DFT results

According to DFT (LDA), an ultrathin sheet of CrMnP$_{2}$S$_{6}$ in C2, #5 (1L) has a D(E) averaged from about 0.2 eV below to about 0.2 eV above E$_{F}$ of 0.267 states/eV per atom, a degree of spin polarisation around E$_{F}$ of -42.62 % and a maximum local spin moment of 4.270 μB.
According to DFT-PBE, the (110) surface plane of Cu$_{2}$InAl$_{3}$ in Fmm2, #42 (slab thickness = 8.6 Å) (remark: doubtful) has a D(E) averaged from about 0.2 eV below to about 0.2 eV above E$_{F}$ of 0.354 states/eV per atom.
At the DFT-r2SCAN level, the (10-10) surface plane of hcp copper (slab thickness = 10.9 Å) shows a D(E) averaged from about 0.2 eV below to about 0.2 eV above E$_{F}$ of 0.340 states/eV per atom.
According to PBE+D3(BJ), a sheet of TiSnSe4 in P2/m (1 layer) has a D(E) averaged from about 0.2 eV below to about 0.2 eV above E$_{F}$ of 0.212 states/eV per atom.